Computed values

With scalar-relativistic r2SCAN, we obtain for an isolated pair of neutral Br and Pd atoms (lowest electronic state found, the interaction energy over the bare nuclei's repulsion) (remark: not checked against measurements) a screening function (1.3 Å apart) of 0.00238, a screening function (1.4 Å apart) of 0.00156, a screening function (1.5 Å apart) of 0.000989, a screening function (1.6 Å apart) of 0.000581, a screening function (1.8 Å apart) of 8.89e-05 and a screening function (2 Å apart) of -0.000147.
With scalar-relativistic r2SCAN, we obtain for an isolated pair of neutral Be and Fe atoms (lowest electronic state found, the interaction energy over the bare nuclei's repulsion) (remark: not checked against measurements) a screening function (0.1 Å apart) of 0.505, a screening function (0.125 Å apart) of 0.442, a screening function (0.15 Å apart) of 0.389, a screening function (0.2 Å apart) of 0.302, a screening function (0.25 Å apart) of 0.233 and a screening function (0.3 Å apart) of 0.182.
With scalar-relativistic r2SCAN, we obtain for an isolated system of one neutral selenium atom and one neutral molybdenum atom (lowest electronic state found, the interaction energy over the bare nuclei's repulsion) (remark: not checked against measurements) a screening function (0.3 Å apart) of 0.131, a screening function (0.35 Å apart) of 0.102, a screening function (0.4 Å apart) of 0.0812, a screening function (0.45 Å apart) of 0.0663, a screening function (0.5 Å apart) of 0.0535 and a screening function (0.6 Å apart) of 0.0340.
With scalar-relativistic r2SCAN, we obtain for an isolated system of one neutral boron atom and one neutral copper atom (lowest electronic state found, the interaction energy over the bare nuclei's repulsion) (remark: not checked against measurements) a screening function (0.1 Å apart) of 0.490, a screening function (0.125 Å apart) of 0.426, a screening function (0.15 Å apart) of 0.372, a screening function (0.2 Å apart) of 0.282, a screening function (0.25 Å apart) of 0.216 and a screening function (0.3 Å apart) of 0.170.
With scalar-relativistic r2SCAN, we obtain for an isolated system of one neutral beryllium atom and one neutral antimony atom (lowest electronic state found, the interaction energy over the bare nuclei's repulsion) (remark: not checked against measurements) a screening function (0.4 Å apart) of 0.113, a screening function (0.45 Å apart) of 0.0949, a screening function (0.5 Å apart) of 0.0803, a screening function (0.6 Å apart) of 0.0572, a screening function (0.7 Å apart) of 0.0402 and a screening function (0.8 Å apart) of 0.0284.
With scalar-relativistic r2SCAN, we obtain for an isolated pair of neutral Na and Al atoms (lowest electronic state found, the interaction energy over the bare nuclei's repulsion) (remark: not checked against measurements) a screening function (0.35 Å apart) of 0.164, a screening function (0.4 Å apart) of 0.134, a screening function (0.45 Å apart) of 0.112, a screening function (0.5 Å apart) of 0.0967, a screening function (0.6 Å apart) of 0.0761 and a screening function (0.7 Å apart) of 0.0536.
Calculations on an isolated system of one neutral rhodium atom and one neutral tantalum atom (lowest electronic state found, the interaction energy over the bare nuclei's repulsion) with scalar-relativistic r2SCAN (remark: not checked against measurements) yield a screening function (0.8 Å apart) of 0.0107, a screening function (0.9 Å apart) of 0.00704 and a screening function (1 Å apart) of 0.00463.
With scalar-relativistic r2SCAN, we obtain for an isolated system of one neutral sodium atom and one neutral titanium atom (lowest electronic state found, the interaction energy over the bare nuclei's repulsion) (remark: not checked against measurements) a screening function (0.125 Å apart) of 0.427, a screening function (0.15 Å apart) of 0.373, a screening function (0.2 Å apart) of 0.285, a screening function (0.25 Å apart) of 0.223, a screening function (0.3 Å apart) of 0.180 and a screening function (0.35 Å apart) of 0.150.